Formula & Case & Theory & Remark & Harmonic frequency ω [cm^-1] \\
\hline
a-SiO$_{2}$ (4.1 OH/nm²) & band of the O-H stretch of weakly hydrogen-bonded OH bonded to Si (one mode per cell) at the reacting site before the step O-H* + O-HfI3* → (O)2HfI2* + HI (earlier: HfI4 binds at O-H and loses I as HI), lateral cell size 1.5 nm² & DFT-PBEsol & such values missed their lab check in r2SCAN+rVV10; one small patch, and a learned potential made the glass & 3410 \\